Calculated properties

Crystal	Space group	Case	Method	Remark	Result
Cr3Al2B	P4132	-	PBE	-	largest on-site spin moment 0.120 Bohr magnetons
SbFeO3	R3c	-	HSE06	not the ground state	largest on-site spin moment 4.220 Bohr magnetons
CrPCl	-	freestanding sheet, +3% uniaxial strain in its plane, at right angles to a shortest lattice vector	PBE	-	largest on-site spin moment 2.342 Bohr magnetons; E(ε) − E(0) 4.566 meV/atom; σ2D (uniaxial, tensile positive) 1.471 N/m
K2MnPI	Ima2	+3% biaxial strain in the (100) plane, other dimensions held	PBE	not the ground state	largest on-site spin moment 3.985 Bohr magnetons; E(ε) − E(0) 6.923 meV/atom; avg. in-plane stress (+ = tension) 0.981 GPa